DFT results

SiTe2 in R3, (11-20) surface | r2SCAN+rVV10 | surface energy: 0.4 J m-2
ThOs₂P₂ (thorium osmium phosphide) in P4/nmm, no. 129, (101) facet | r2SCAN meta-GGA | surface energy: 1.8 J m-2
GdCuHg₆Zn₈Se₈S₈ (11-3) in Cm, no. 8 | r2SCAN+rVV10 | surface energy: 0.5 J m-2
MgOsB₂ (magnesium osmium boride) in Pnma, no. 62, (011) facet | r2SCAN meta-GGA | surface energy: 2.0 J m-2
NiCuGe (nickel copper germanide) in P6₃/mmc, no. 194, (11-20) facet, NM calculation | r2SCAN meta-GGA | surface energy: 1.1 J m-2
CsSnP (cesium tin phosphide) in P6₃mc, no. 186, (21-30) facet | r2SCAN meta-GGA | surface energy: 0.3 J m-2
TlGa₈Al₇As₁₆ (thallium gallium aluminum arsenide) in I-42m, no. 121, (110) facet | r2SCAN meta-GGA | surface energy: 0.7 J m-2
GdAg₁₁GaAs₃Se₁₆ (021) in Cm, no. 8 | r2SCAN meta-GGA | surface energy: 0.2 J m-2
Lu2BiO3Cl3 in P21/m, (001) surface | r2SCAN meta-GGA | surface energy: 0.0 J m-2
intermetallic Mn₇Ni₈Al₅ (11-23) in R3m, no. 160 | r2SCAN meta-GGA | surface energy: 1.9 J m-2
LiSbTe2 in R-3m, (10-17) surface | r2SCAN meta-GGA | surface energy: 0.2 J m-2
thortveitite-type In₂Ge₂O₇ (132) | r2SCAN meta-GGA | surface energy: 1.2 J m-2
Ti2TaO2N in Pmm2, (021) surface | r2SCAN meta-GGA | surface energy: 2.1 J m-2
HgXe₃₅ (10-12) in P-6m2, no. 187 | r2SCAN+rVV10 | surface energy: 0.1 J m-2
La₂Ti₃O₉ (lanthanum titanium oxide) in I23, no. 197, (301) facet | r2SCAN meta-GGA | surface energy: 0.9 J m-2
TiInB (titanium indium boride) in P-6m2, no. 187, (0001) facet | DFT (PBEsol) | surface energy: 0.5 J m-2